monoclinic Cr2Mn3O8 (C2/m, no. 12) by r²SCAN+U => compression modulus 137 GPa
C14 Laves phase Cd2Ca by r2SCAN meta-GGA => compression modulus 47 GPa